Calculated properties

crystal  system  theory  remark  result
amorphous In-Ga-Zn oxide (In:Ga:Zn = 1:4:1)  O atom (bonded to 2 In and 2 Ga; to 2 In and 1 Ga without the defect; 3.20 Å from the defect) at interstitial H (charge -1; as H on metal; nearest metals Ga at 1.8 Å, In at 1.9 Å, Ga at 2.2 Å, Ga at 3.2 Å and Ga at 3.3 Å)  HSE06 on r2SCAN geometries  such values missed their lab check; a learned potential made the glass; usually not the lowest form at this charge; includes a lasting rearrangement of the glass  quadrupole coupling C_Q of ¹⁷O 2.86 MHz
amorphous 4:2:3 indium-gallium-zinc oxide  O atom (bonded to 2 Ga and 1 Zn; to 2 Ga and 2 Zn without the defect; 3.12 Å from the defect) at an O vacancy holding one H (charge -1; as H on metal; the missing O was bonded to 1 In, 1 Ga and 2 Zn; nearest metals Ga at 1.7 Å, Zn at 1.9 Å, Zn at 1.9 Å, In at 2.6 Å and Ga at 3.2 Å)  LAK on r2SCAN geometries  such values missed their lab check; a learned potential made the glass; metals trap two of the electrons, and in HSE06 such forms are almost never as stable as charge +1  quadrupole coupling C_Q of ¹⁷O 2.32 MHz
amorphous 10:1:1 indium-gallium-zinc oxide  O atom (bonded to 3 In; 2.74 Å from the defect) at an O vacancy holding two H (charge +2; as one H on metal and a hydroxyl; the missing O was bonded to 2 In and 1 Ga; nearest metals Ga at 1.8 Å, In at 2.0 Å, In at 2.3 Å, In at 3.2 Å and In at 3.5 Å)  HSE06 on r2SCAN geometries  such values missed their lab check; a learned potential made the glass  quadrupole coupling C_Q of ¹⁷O 4.56 MHz
amorphous In-Ga-Zn oxide (In:Ga:Zn = 5:1:6)  O atom (bonded to 1 In and 3 Zn; 3.28 Å from the defect) at an O vacancy (charge +2; the missing O was bonded to 1 In, 1 Ga and 2 Zn; nearest metals Zn at 1.9 Å, Zn at 2.2 Å, Ga at 2.4 Å, In at 2.6 Å and Zn at 3.1 Å)  LAK on r2SCAN geometries  such values missed their lab check; a learned potential made the glass  quadrupole coupling C_Q of ¹⁷O -2.23 MHz
Ga$_{2}$O$_{3}$ (amorphous)  O atom (bonded to 3 Ga; 2.99 Å from the defect) at an O vacancy (charge +2; the missing O was bonded to 4 Ga; nearest metals Ga at 2.0 Å, Ga at 2.1 Å, Ga at 2.5 Å, Ga at 2.7 Å and Ga at 3.1 Å)  r2SCAN meta-GGA  such values missed their lab check; a learned potential made the glass  quadrupole coupling C_Q of ¹⁷O 5.84 MHz; field-gradient asymmetry η 0.19
amorphous indium gallium oxide with an atomic In:Ga ratio of 3:1  O atom (bonded to 3 In and 1 Ga; 2.96 Å from the defect) at an O vacancy holding one H (charge +1; as H on metal; the missing O was bonded to 4 In; nearest metals In at 2.0 Å, In at 2.2 Å, In at 2.4 Å, In at 2.6 Å and In at 3.3 Å)  LAK on r2SCAN geometries  such values missed their lab check; a learned potential made the glass  quadrupole coupling C_Q of ¹⁷O -1.41 MHz
amorphous indium gallium oxide with an atomic In:Ga ratio of 1:2  O atom (bonded to 3 Ga; 3.55 Å from the defect) at interstitial H (charge -1; as a hydroxyl; nearest metals Ga at 2.4 Å, In at 2.7 Å, Ga at 2.8 Å, Ga at 3.1 Å and Ga at 3.2 Å)  LAK on r2SCAN geometries  such values missed their lab check; a learned potential made the glass; metals trap two of the electrons, and in HSE06 such forms are almost never as stable as charge +1; includes a lasting rearrangement of the glass  quadrupole coupling C_Q of ¹⁷O 6.08 MHz
amorphous gallium zinc oxide with an atomic Ga:Zn ratio of 1:5  O atom (bonded to 4 Zn at 1.93 to 2.01 Å), no defects, quench #3  HSE06 on r2SCAN geometries  such values missed their lab check; a learned potential made the glass  quadrupole coupling C_Q of ¹⁷O 2.73 MHz
amorphous In-Ga oxide (In:Ga = 2:1)  O atom (bonded to 3 In; 3.23 Å from the defect) at an O vacancy with one H 2.6 Å away (charge -1; as H on metal; the missing O was bonded to 3 In and 1 Ga; the metals nearest to the vacant site are In at 1.7 Å, Ga at 2.2 Å, In at 2.2 Å, Ga at 2.5 Å and Ga at 3.5 Å)  LAK on r2SCAN geometries  such values missed their lab check; a learned potential made the glass; metals trap two of the electrons, and in HSE06 such forms are almost never as stable as charge +1  quadrupole coupling C_Q of ¹⁷O 4.60 MHz
amorphous 2:3:1 indium-gallium-zinc oxide  O atom (bonded to 2 In, 1 Ga and 1 Zn at 1.96 to 2.24 Å), no defects, quench #4  HSE06 on r2SCAN geometries  such values missed their lab check; a learned potential made the glass  quadrupole coupling C_Q of ¹⁷O 3.26 MHz
amorphous Ga-Zn oxide (Ga:Zn = 2:1)  O atom (bonded to 2 Ga; 2.91 Å from the defect) at an O vacancy with two H 3.4 and 5.8 Å away (charge +2; as one H on metal and a hydroxyl; the missing O was bonded to 2 Ga and 1 Zn; the metals nearest to the vacant site are Ga at 1.7 Å, Ga at 2.0 Å, Zn at 2.2 Å, Ga at 3.3 Å and Zn at 3.4 Å)  r2SCAN meta-GGA  such values missed their lab check; a learned potential made the glass; includes a lasting rearrangement of the glass  quadrupole coupling C_Q of ¹⁷O -5.26 MHz; field-gradient asymmetry η 0.62
amorphous In-Zn oxide (In:Zn = 1:5)  O atom (of a hydroxyl; neighbours Zn at 2.03 Å (which has 4 O), In at 2.24 Å (6 O), In at 2.26 Å (5 O); H at 1.011 Å; 1.01 Å from the defect) at interstitial H (charge +1; as a hydroxyl; nearest metals Zn at 2.3 Å, Zn at 2.4 Å, In at 2.5 Å, In at 2.7 Å and Zn at 2.9 Å)  HSE06 on r2SCAN geometries  such values missed their lab check; a learned potential made the glass  quadrupole coupling C_Q of ¹⁷O -3.62 MHz; field-gradient asymmetry η 0.27
amorphous 1:1:4 indium-gallium-zinc oxide  O atom (bonded to 1 Ga and 2 Zn; to 1 Ga and 3 Zn without the defect; 3.79 Å from the defect) at interstitial H (charge -1; as a hydroxyl; nearest metals Ga at 2.5 Å, Zn at 2.6 Å, Zn at 2.6 Å, Zn at 2.9 Å and Ga at 2.9 Å)  HSE06 on r2SCAN geometries  such values missed their lab check; a learned potential made the glass; it may ionize in a larger cell; metals trap two of the electrons, and in HSE06 such forms are almost never as stable as charge +1  quadrupole coupling C_Q of ¹⁷O -3.72 MHz
amorphous indium gallium oxide with an atomic In:Ga ratio of 1:1  O atom (bonded to 1 In and 2 Ga at 1.85 to 2.20 Å), no defects, quench #8  r2SCAN meta-GGA  such values missed their lab check; a learned potential made the glass  quadrupole coupling C_Q of ¹⁷O 5.64 MHz; field-gradient asymmetry η 0.29
amorphous 2:1:3 indium-gallium-zinc oxide  O atom (bonded to 1 In, 1 Ga and 1 Zn; 3.70 Å from the defect) at interstitial H (charge -1; as a hydroxyl; nearest metals Zn at 2.5 Å, Zn at 2.6 Å, In at 2.8 Å, Ga at 3.0 Å and In at 3.2 Å)  LAK on r2SCAN geometries  such values missed their lab check; a learned potential made the glass; it may ionize in a larger cell; metals trap two of the electrons, and in HSE06 such forms are almost never as stable as charge +1; includes a lasting rearrangement of the glass  quadrupole coupling C_Q of ¹⁷O 4.48 MHz
amorphous Ga-Zn oxide (Ga:Zn = 5:1)  O atom (bonded to 2 Ga and 1 Zn; 3.67 Å from the defect) at interstitial H (charge -1; as H on metal; nearest metals Ga at 1.6 Å, Ga at 2.3 Å, Ga at 2.8 Å, Ga at 2.9 Å and Zn at 3.0 Å)  r2SCAN meta-GGA  such values missed their lab check; a learned potential made the glass; usually not the lowest form at this charge  quadrupole coupling C_Q of ¹⁷O 5.15 MHz; field-gradient asymmetry η 0.86